formula & space group & case & method & remark & result \\
\hline
zinc-blende SiGe & F-43m & As on Si's site next to a vacancy of Ge, an ordered alloy & DFT-r2SCAN & As_Si–v_Ge(-1) can rearrange into a lower defect; v_Ge(-2) can rearrange into a lower defect & association energy (positive = bound) for (As_Si-V_Ge)′ from As_Si^• + V_Ge′′ 1.68 eV \\
low quartz (silica) & - & O_i-As_Si pair & PBE0 & - & association energy (positive = bound) for (As_Si-O_i)^• from As_Si^• + O_i^× 0.09 eV; association energy (positive = bound) for (As_Si-O_i)^× from As_Si^• + O_i′ 1.96 eV; association energy (positive = bound) for (As_Si-O_i)′ from As_Si^× + O_i′ 3.54 eV \\
alpha-alumina & R-3c, #167 & C_O-C_Al pair & PBE0 & a level of C_Al–C_O may be missing & association energy (positive = bound) for (C_Al-C_O)^••• from C_Al^• + C_O^•• 3.98 eV; association energy (positive = bound) for (C_Al-C_O)^× from C_Al^• + C_O′ 4.15 eV; association energy (positive = bound) for (C_Al-C_O)′ from C_Al^× + C_O′ 5.39 eV; association energy (positive = bound) for (C_Al-C_O)′′′ from C_Al′ + C_O′′ 4.35 eV \\
m-hafnium oxide & - & Ta_Hf-Si_Hf pair & DFT-HSE06 & - & association energy (positive = bound) for (Si_Hf-Ta_Hf)^•• from Si_Hf^• + Ta_Hf^• 0.11 eV; association energy (positive = bound) for (Si_Hf-Ta_Hf)^• from Si_Hf^× + Ta_Hf^• 0.38 eV; association energy (positive = bound) for (Si_Hf-Ta_Hf)^× from Si_Hf^× + Ta_Hf^× 0.27 eV; association energy (positive = bound) for (Si_Hf-Ta_Hf)′ from Si_Hf′ + Ta_Hf^× 0.20 eV \\
rhombohedral lanthanum aluminate & R-3c, #167 & V_Al-F_O pair & PBE0 & the host may rearrange around F_O–v_Al(+1) & association energy (positive = bound) for (F_O-V_Al)^• from F_O^• + V_Al^× 0.99 eV \\
A-lanthanum oxide & - & H_i-V_La pair & DFT-r2SCAN & - & association energy (positive = bound) for (V_La-H_i)′′ from V_La′′′ + H_i^• 1.46 eV; association energy (positive = bound) for (V_La-H_i)′′′′ from V_La′′′ + H_i′ -0.16 eV \\
4H-silicon carbide & - & Sc_Si-Ga_Si pair & DFT-HSE06 & - & association energy (positive = bound) for EF at the VBM 0.37 eV; association energy (positive = bound) for EF at midgap -0.48 eV; association energy (positive = bound) for EF at the CBM -0.48 eV; association energy (positive = bound) for neutral defects 0.37 eV \\
cubic diamond (carbon) & - & V_C-O_C pair & DFT-HSE06 & - & association energy (positive = bound) for (O_C-V_C)^•• from O_C^• + V_C^• 4.50 eV; association energy (positive = bound) for (O_C-V_C)^• from O_C^• + V_C^× 4.94 eV; association energy (positive = bound) for (O_C-V_C)^× from O_C^× + V_C^× 5.27 eV; association energy (positive = bound) for (O_C-V_C)′ from O_C^× + V_C′ 4.57 eV; association energy (positive = bound) for (O_C-V_C)′′ from O_C′ + V_C′ 3.80 eV \\
2H-molybdenum disulfide & - & H_i-Ti_Mo pair & DFT-HSE06 & - & association energy (positive = bound) for (Ti_Mo-H_i)^× from Ti_Mo′ + H_i^• 0.71 eV; association energy (positive = bound) for (Ti_Mo-H_i)′ from Ti_Mo′′ + H_i^• 1.14 eV \\
2H-tungsten disulfide & - & V_S-N_S pair & DFT-r2SCAN & - & association energy (positive = bound) for (N_S-V_S)^× from N_S^× + V_S^× 0.27 eV; association energy (positive = bound) for (N_S-V_S)′ from N_S′ + V_S^× 0.08 eV \\
diamond cubic silicon & - & Co_i-Zn_Si pair & DFT-HSE06 & - & association energy (positive = bound) for EF at the VBM 0.80 eV; association energy (positive = bound) for EF at midgap 1.24 eV; association energy (positive = bound) for EF at the CBM 1.24 eV; association energy (positive = bound) for neutral defects 1.81 eV \\
bixbyite indium oxide & - & V_In-Zr_In pair & DFT-r2SCAN & - & association energy (positive = bound) for (Zr_In-V_In)′′ from Zr_In^• + V_In′′′ 1.56 eV \\
IGZO & P2/m, #10 & V_O-V_O pair, an ordered alloy & PBE0 & v_O–v_O(+4) may not be converged & association energy (positive = bound) for (V_O-V_O)^•••• from V_O^•• + V_O^•• -0.52 eV \\
wurtzite gallium nitride & P63mc, #186 & Cd_Ga-B_Ga pair & DFT-HSE06 & - & association energy (positive = bound) for (B_Ga-Cd_Ga)^• from B_Ga^• + Cd_Ga^× 0.36 eV; association energy (positive = bound) for (B_Ga-Cd_Ga)^× from B_Ga^× + Cd_Ga^× 0.37 eV; association energy (positive = bound) for (B_Ga-Cd_Ga)′ from B_Ga^× + Cd_Ga′ 0.24 eV \\
wurtzite ZnO & P63mc & Mg on Zn's site next to N on O's site & DFT-r2SCAN & - & association energy (positive = bound) for (Mg_Zn-N_O)^× from Mg_Zn^× + N_O^× -0.27 eV; association energy (positive = bound) for (Mg_Zn-N_O)′ from Mg_Zn^× + N_O′ -0.35 eV \\
β-gallium oxide & - & Sn_Ga-C_O pair & PBE0 & - & association energy (positive = bound) for (C_O-Sn_Ga)^• from C_O^× + Sn_Ga^• 0.25 eV; association energy (positive = bound) for (C_O-Sn_Ga)′ from C_O′′ + Sn_Ga^• 1.55 eV \\
ZrSiO4 & I41/amd & N on O's site next to P on Si's site & DFT-r2SCAN & N_O–P_Si(+6) may not be converged; N_O(+5) can rearrange into a lower defect; N_O(+5) may not be converged; the host may rearrange around N_O(+5) & association energy (positive = bound) for (N_O-P_Si)^•••••• from N_O^••••• + P_Si^• -2.11 eV \\
hafnium silicate & I41/amd, #141 & F_O-B_Si pair & PBE0 & - & association energy (positive = bound) for (B_Si-F_O)^• from B_Si^× + F_O^• 0.91 eV; association energy (positive = bound) for (B_Si-F_O)^× from B_Si′ + F_O^• 1.71 eV \\
beta-Si3N4 & P63/m & O on N's site next to a vacancy of N & PBE0 & - & association energy (positive = bound) for (O_N-V_N)^•• from O_N^• + V_N^• -0.30 eV; association energy (positive = bound) for (O_N-V_N)^× from O_N^• + V_N′ 1.55 eV \\
HZO & Pc, #7 & Si_Hf-Si_Hf pair, an ordered alloy & DFT-HSE06 & - & association energy (positive = bound) for (Si_Hf-Si_Hf)^• from Si_Hf^× + Si_Hf^• 1.04 eV; association energy (positive = bound) for (Si_Hf-Si_Hf)^× from Si_Hf^× + Si_Hf^× 0.84 eV \\
cubic boron arsenide & - & V_B-Si_As pair & DFT-HSE06 & - & association energy (positive = bound) for EF at the VBM 1.05 eV; association energy (positive = bound) for EF at midgap 0.24 eV; association energy (positive = bound) for EF at the CBM -0.85 eV; association energy (positive = bound) for neutral defects 1.05 eV \\
monoclinic zirconia & P21/c, #14 & N_O-C_O pair & DFT-HSE06 & C_O–N_O(+7) may not be converged; C_O(+6) may not be converged; a level of C_O–N_O may be missing & association energy (positive = bound) for (C_O-N_O)^••••••• from C_O^•••••• + N_O^• 0.41 eV \\
rutile SnO2 & P42/mnm & Ga on Sn's site next to Ga on Sn's site & DFT-HSE06 & - & association energy (positive = bound) for (Ga_Sn-Ga_Sn)^× from Ga_Sn^× + Ga_Sn^× 0.34 eV; association energy (positive = bound) for (Ga_Sn-Ga_Sn)′ from Ga_Sn′ + Ga_Sn^× 0.38 eV; association energy (positive = bound) for (Ga_Sn-Ga_Sn)′′ from Ga_Sn′ + Ga_Sn′ -0.38 eV \\
zinc-blende GaP & F-43m & Cd on Ga's site next to Mg on Ga's site & DFT-r2SCAN & - & association energy (positive = bound) for (Cd_Ga-Mg_Ga)′′ from Cd_Ga′ + Mg_Ga′ -0.35 eV \\
disilicon dinitride oxide & Cmc21, #36 & H_i-V_N pair & DFT-HSE06 & v_N–H_i can rearrange into a lower defect; v_N can rearrange into a lower defect & association energy (positive = bound) for EF at the CBM -0.05 eV \\
cubic yttrium oxide & - & O_i-Si_Y pair & DFT-HSE06 & the host may rearrange around Si_Y–O_i(0) & association energy (positive = bound) for neutral defects 3.20 eV \\
zinc-blende AlAs & F-43m & O on As's site next to a vacancy of As & DFT-HSE06 & the host may rearrange around O_As–v_As(0); O_As–v_As can rearrange into a lower defect & association energy (positive = bound) for EF at midgap 0.82 eV; association energy (positive = bound) for neutral defects 1.52 eV \\
w-aluminum nitride & - & V_Al-C_N pair & DFT-HSE06 & C_N–v_Al(+4) can rearrange into a lower defect; C_N–v_Al(+4) may not be converged; C_N–v_Al can rearrange into a lower defect; v_Al can rearrange into a lower defect & association energy (positive = bound) for (C_N-V_Al)^•••• from C_N^••• + V_Al^• 7.17 eV \\